Q: What does DFT-PBEsol give for a 2D sheet of GeBiSbS4?
A: The length of lattice vector a is 3.880 Å, the mean NN distance is 2.682 Å, the thickness t measured between outermost atomic centres is 9.634 Å, the shortest S–X distance (X in the first shell) is 2.649 Å and the distance from sulfur to the furthest atom in its first coordination sphere is 2.950 Å.

Task: estimate the DFT-PBEsol result for Fe2Pt3Ni3 in #99 (biaxial ε_∥ = -0.75%, (001) plane).
Answer: length of lattice vector a 3.717 Å, c-axis length 7.238 Å, calculated density 14.49 g/cc, mean NN distance 2.520 Å, shortest Pt–X distance (X in the first shell) 2.551 Å and distance from platinum to the furthest atom in its first coordination sphere 2.753 Å

Task: estimate the DFT-PBEsol result for Sn2SiGeO8 in #65 (under 8 GPa pressure).
Answer: length of lattice vector a 6.286 Å, length of lattice vector b 6.400 Å, c-axis length 5.968 Å, calculated density 6.448 g/cc, mean NN distance 1.843 Å and shortest Si–X distance (X in the first shell) 1.761 Å

Q: What does DFT-r2SCAN give for SnSi5Ge6 in #156?
A: The length of lattice vector a is 3.972 Å, the c-axis length is 19.76 Å, the calculated density is 4.273 g/cc, the mean NN distance is 2.420 Å, the shortest Sn–X distance (X in the first shell) is 2.541 Å and the distance from tin to the furthest atom in its first coordination sphere is 2.639 Å.

Task: estimate the DFT-PBE result for Hf2Ni3Si in P63/mmc.
Answer: length of lattice vector a 4.981 Å and c-axis length 7.771 Å

Task: estimate the PBE+D3(BJ) result for In3GaSe3S in #156 (biaxial ε_∥ = +0.8%, (0001) plane).
Answer: length of lattice vector a 3.958 Å, c-axis length 16.21 Å, calculated density 5.159 g/cc, mean NN distance 2.594 Å, shortest S–X distance (X in the first shell) 2.552 Å and distance from sulfur to the furthest atom in its first coordination sphere 2.552 Å

Q: What does DFT-PBEsol give for Mn3Cd3O8 in #12?
A: The length of lattice vector a is 10.83 Å, the length of lattice vector b is 5.848 Å, the c-axis length is 6.292 Å, the calculated density is 6.250 g/cc, the mean NN distance is 1.987 Å and the angle between the a and c axes of the conventional cell is 122.8 °.

Task: estimate the DFT-PBE result for CoNiTe2 in #164.
Answer: length of lattice vector a 3.972 Å, c-axis length 5.289 Å, calculated density 8.566 g/cc, mean NN distance 2.625 Å, shortest Ni–X distance (X in the first shell) 2.644 Å and distance from nickel to the furthest atom in its first coordination sphere 2.677 Å

Q: What does DFT-PBE give for AgInSeS in #24?
A: The length of lattice vector a is 5.986 Å, the length of lattice vector b is 6.102 Å, the c-axis length is 11.78 Å, the calculated density is 5.152 g/cc and the mean NN distance is 2.558 Å.

Q: What does DFT-PBEsol give for Li5BiO in #216?
A: The length of lattice vector a is 7.819 Å, the calculated density is 3.607 g/cc and the mean NN distance is 2.130 Å.

Task: estimate the DFT-PBEsol result for TlBPAs in #160.
Answer: length of lattice vector a 3.746 Å, c-axis length 19.47 Å, calculated density 6.761 g/cc, mean NN distance 2.149 Å, shortest As–X distance (X in the first shell) 2.253 Å and distance from arsenic to the furthest atom in its first coordination sphere 2.253 Å

Task: estimate the DFT-PBEsol result for ScTaO4 in #36 (biaxial ε_∥ = +2%, (001) plane).
Answer: length of lattice vector a 3.793 Å, length of lattice vector b 15.99 Å, c-axis length 5.139 Å, calculated density 6.177 g/cc, mean NN distance 1.966 Å and shortest Sc–X distance (X in the first shell) 2.068 Å

Task: estimate the DFT-r2SCAN result for TaNbP2 in #187 (under 4 GPa pressure).
Answer: length of lattice vector a 3.298 Å, c-axis length 6.620 Å, calculated density 8.940 g/cc, mean NN distance 2.522 Å, shortest P–X distance (X in the first shell) 2.521 Å and distance from phosphorus to the furthest atom in its first coordination sphere 2.525 Å

Q: What does DFT-PBE give for PbSi3C4 in #156 (+1.5% uniaxial deformation along [11-20])?
A: The length of lattice vector a is 3.249 Å, the c-axis length is 10.79 Å, the calculated density is 5.660 g/cc, the mean NN distance is 1.925 Å, the shortest Pb–X distance (X in the first shell) is 2.153 Å and the distance from lead to the furthest atom in its first coordination sphere is 2.322 Å.

Q: What does DFT-PBEsol give for Zr2AgCuSi4 in P-4m2 (+0.5% uniaxial strain along [110])?
A: The length of lattice vector a is 3.726 Å, the c-axis length is 9.148 Å, the calculated density is 6.097 g/cc, the mean NN distance is 2.610 Å, the shortest Si–X distance (X in the first shell) is 2.539 Å and the distance from silicon to the furthest atom in its first coordination sphere is 2.803 Å.

Q: What does DFT-PBEsol give for MoSiC2 in #186 (biaxial ε_∥ = -1%, (0001) plane)?
A: The length of lattice vector a is 3.061 Å, the c-axis length is 11.17 Å, the calculated density is 5.423 g/cc, the mean NN distance is 1.916 Å, the shortest Si–X distance (X in the first shell) is 1.858 Å and the distance from silicon to the furthest atom in its first coordination sphere is 1.940 Å.

Q: What does DFT-PBE give for CuPt-ordered InGaAs2 in R3m?
A: The length of lattice vector a is 4.223 Å, the c-axis length is 20.74 Å, the calculated density is 5.200 g/cc and the mean NN distance is 2.539 Å.

Q: What does DFT-PBE give for a 2D sheet of CoC2N2S2 (uniaxial ΔL/L_0 = +3% along the in-plane direction orthogonal to a shortest lattice vector)?
A: The length of lattice vector a is 3.631 Å, the length of lattice vector b is 10.57 Å, the mean NN distance is 1.415 Å, the thickness t measured between outermost atomic centres is 2.865 Å, the shortest N–X distance (X in the first shell) is 1.179 Å and the distance from nitrogen to the furthest atom in its first coordination sphere is 1.179 Å.

Task: estimate the DFT-PBEsol result for Ba2TiNbO6 in #225 (under 8 GPa pressure).
Answer: length of lattice vector a 7.950 Å, calculated density 6.760 g/cc, mean NN distance 2.147 Å and average distance from the Nb site to its 6 nearest neighbors 1.996 Å

Q: What does DFT-PBEsol give for GeSi7 in Cm (at 1.5 GPa)?
A: The length of lattice vector a is 12.73 Å, the length of lattice vector b is 3.842 Å, the c-axis length is 6.648 Å, the calculated density is 2.792 g/cc, the mean NN distance is 2.342 Å and the shortest Si–X distance (X in the first shell) is 2.332 Å.

Q: What does DFT-PBE give for Si2GeO6 in #5 (biaxial ε_∥ = -0.8%, (010) plane)?
A: The length of lattice vector a is 8.735 Å, the length of lattice vector b is 5.014 Å, the c-axis length is 5.528 Å, the calculated density is 3.084 g/cc, the mean NN distance is 1.644 Å and the shortest O–X distance (X in the first shell) is 1.627 Å.

Q: What does DFT-PBEsol give for Hg2SSe in #156 (biaxial ε_∥ = +1%, (0001) plane)?
A: The length of lattice vector a is 4.294 Å, the c-axis length is 6.901 Å, the calculated density is 7.718 g/cc, the mean NN distance is 2.589 Å, the shortest Se–X distance (X in the first shell) is 2.646 Å and the distance from selenium to the furthest atom in its first coordination sphere is 2.678 Å.

Q: What does DFT-PBE give for TiRuV4W2O20 in Pm?
A: The length of lattice vector a is 6.860 Å, the length of lattice vector b is 5.495 Å, the c-axis length is 11.82 Å, the calculated density is 3.879 g/cc, the mean NN distance is 1.754 Å and the angle between the a and c axes of the conventional cell is 92.27 °.

Q: What does DFT (LDA) give for Fe2CoNi in #47 (biaxial ε_∥ = -1%, (001) plane)?
A: The length of lattice vector a is 2.390 Å, the length of lattice vector b is 3.400 Å, the c-axis length is 4.864 Å, the calculated density is 9.633 g/cc, the mean NN distance is 2.382 Å and the shortest Fe–X distance (X in the first shell) is 2.374 Å.